| Formula | System | Method | Remark | Result |
|---|---|---|---|---|
| t-HfO2 (110) slab in vacuum (P42/nmc, 6 cation layers) | planes indexed in a 3.6 × 3.6 × 5.2 Å lattice, (2×1) surface mesh, bare surfaces, constrained to retain its symmetry | PBEsol on r2SCAN+rVV10 geometries | not checked against measurements; keeps its phase only while its symmetry is held | γ_surf (mean of both faces) 1.92 J m⁻²; E − E(bulk monoclinic P21/c) 655.2 meV per cation; abs(E_vac(top face) − E_vac(bottom face)) 0.00 eV |
| t-Hf0.5Zr0.5O2 (110) slab in vacuum (P42/nmc, 6 cation layers) | 3.6 x 3.6 x 5.2 Å reference cell for hkl, interleaved Hf and Zr planes, top and bottom surfaces each with 1 H2O adsorbed per 26 Å² cell | r2SCAN on r2SCAN+rVV10 geometries | the same calculation in r2SCAN+rVV10 missed its lab check; it may have no barrier to the lower form; only metastable | γ_surf (mean of both faces, relative to the crystal and free H2O at 0 K) 0.75 J m⁻²; mean H2O uptake energy per molecule, relative to the adsorbate-free film (negative if downhill) -1.908 eV |
| t-ZrO2 (101) slab in vacuum (P42/nmc, 5 cation layers) | ε∥ = -1.5% (biaxial), both faces clean, (hkl) in the 3.6 × 3.6 × 5.2 Å setting | one-shot HSE06 on r2SCAN+rVV10 orbitals and geometries | not checked against measurements | γ_surf (mean of both faces, relative to the equally strained crystal) 1.05 J m⁻²; energy above the unstrained bulk P21/c phase 392.4 meV per cation; bulk energy difference ΔE (equally strained parent crystal minus unstrained monoclinic P21/c) 103.1 meV per cation |